{"compound": "SnHf2S4Te2", "space_group": "P3m1", "method": "HSE06+D3(BJ)", "calculated band gap [eV]": 0.00}
{"compound": "In3Au4Y2", "space_group": "P-3m1", "method": "HSE06", "calculated band gap [eV]": 0.00}
{"compound": "SrO", "space_group": "P63/mmc", "expt.": "SrO (phase not stated): band gap 5.7 eV (indirect, approximate)", "method": "HSE06", "calculated band gap [eV]": 4.00}
{"compound": "Mo3TiS6Te2", "space_group": "P3m1", "system": "(0001)-plane biaxial strain: -0.8%", "method": "HSE06+D3(BJ)", "calculated band gap [eV]": 0.00}
{"compound": "TiV4C5", "space_group": "R-3m", "system": "(0001)-plane biaxial strain: +2%", "method": "HSE06", "calculated band gap [eV]": 0.00}
{"compound": "Al2Ni2PtIrTi2", "space_group": "P-4m2", "method": "HSE06", "calculated band gap [eV]": 0.00}
{"compound": "C2Cl16Si6", "space_group": "P-1", "system": "under 4.5 GPa", "method": "GW (G0W0@r²SCAN)", "calculated band gap [eV]": 6.97}
{"compound": "ZnIrLa", "space_group": "P-62m", "method": "PBEsol", "calculated band gap [eV]": 0.00}
{"compound": "cubic perovskite TlMnCl3", "space_group": "Pm-3m", "method": "DD-RSH-CAM", "calculated band gap [eV]": 6.66}
{"compound": "TeI4", "space_group": "I41/amd", "system": "-1.2% biaxial strain in the (001) plane", "method": "HSEsol", "remark": "doubtful: the step to a band edge, which was taken from another method's bands, may not hold here", "calculated band gap [eV]": 2.41}
{"compound": "UPt4Ag", "space_group": "F-43m", "method": "HSE06", "calculated band gap [eV]": 0.00}
{"compound": "C26H10N4Se4", "space_group": "P-1", "method": "HISS+SOC", "calculated band gap [eV]": 0.92}